TaWGe4 (space group P4/mmm) was studied in DFT (PBEsol), where its ρ equals 11.81 g/cm³, its avg. NN distance r<sub>NN</sub> equals 2.711 angstrom, its lattice parameter a equals 3.330 angstrom, its c-axis lattice parameter equals 8.310 angstrom and its average of the 10 shortest interatomic distances from the Ge site equals 2.742 angstrom.
As measured, unstrained SiC (β, cubic, F-43m) has a density of 3.21 g/cm³ (theoretical). 3C-SiC (space group F-43m) ((001) plane strained biaxially by +0.5%) was studied in DFT (PBEsol), where its ρ equals 3.183 g/cm³, its avg. NN distance r<sub>NN</sub> equals 1.894 angstrom, its shortest bond length from Si to its first coordination sphere equals 1.894 angstrom, its longest Si–X distance (X = first-shell neighbor) equals 1.894 angstrom and its strain component in the direction normal to (001) equals -0.360 %.
Measurements on unstrained ZnSe (zincblende, F-43m) find a density of 5.261 g/cm³. sphalerite ZnSe (+2% uniaxial deformation along [001]) was studied in DFT (PBEsol), where its ρ equals 5.323 g/cm³, its avg. NN distance r<sub>NN</sub> equals 2.446 angstrom, its shortest bond length from Zn to its first coordination sphere equals 2.446 angstrom, its longest Zn–X distance (X = first-shell neighbor) equals 2.446 angstrom and its mean strain normal to the load axis equals -0.732 %.
In experiments on unstrained IrAl (Pm-3m), the density is 13.709 g/cm³ (X-ray). B2 IrAl ((001) plane strained biaxially by -0.5%) was studied in DFT (PBEsol), where its ρ equals 13.69 g/cm³, its avg. NN distance r<sub>NN</sub> equals 2.585 angstrom, its shortest bond length from Ir to its first coordination sphere equals 2.585 angstrom, its longest Ir–X distance (X = first-shell neighbor) equals 2.585 angstrom and its strain component in the direction normal to (001) equals 0.558 %.
Experiment gives FeS2 (Pa-3) a density of 5.02 g/cm³ (pyrite, specific gravity) and a = 5.419 Å (pyrite). pyrite FeS<sub>2</sub> was studied in DFT (PBEsol), where its ρ equals 5.268 g/cm³, its avg. NN distance r<sub>NN</sub> equals 2.191 angstrom, its lattice parameter a equals 5.328 angstrom and its average of the 6 shortest interatomic distances from the Fe site equals 2.221 angstrom.
cubic Laves phase SrIr<sub>2</sub> ((001) plane strained biaxially by -3%) was studied in DFT (PBEsol), where its ρ equals 14.40 g/cm³, its avg. NN distance r<sub>NN</sub> equals 2.777 angstrom, its shortest bond length from Ir to its first coordination sphere equals 2.620 angstrom, its longest Ir–X distance (X = first-shell neighbor) equals 2.713 angstrom and its strain component in the direction normal to (001) equals 3.806 %.
When unstrained Pt (fcc, Fm-3m) is measured, the density is 21.46 g/cm³ (298 K, X-ray density). Within DFT (PBEsol), face-centered cubic Pt (+3% uniaxial deformation along [110]) is found to have a ρ of 21.44 g/cm³, an avg. NN distance r<sub>NN</sub> of 2.749 angstrom, a shortest bond length from Pt to its first coordination sphere of 2.749 angstrom, a longest Pt–X distance (X = first-shell neighbor) of 2.853 angstrom and a mean strain normal to the load axis of -1.224 %.
Within DFT (PBEsol), rhombohedral Zn<sub>2</sub>SeTe (space group R3m) is found to have a ρ of 5.568 g/cm³, an avg. NN distance r<sub>NN</sub> of 2.490 angstrom, a lattice parameter a of 4.145 angstrom, a c-axis lattice parameter of 20.29 angstrom and an average of the 4 shortest interatomic distances from the Zn site of 2.539 angstrom.